First-principles data

- cubic BiBr6Cs2In [Fm-3m], -2% isotropic strain within the (001) plane: DFT-r2SCAN direction-averaged hole mass mh (harmonic mean) 0.051 m₀, strain energy per atom 5.248 meV/atom, direction-averaged in-plane stress σip (positive for tension) -1.028 GPa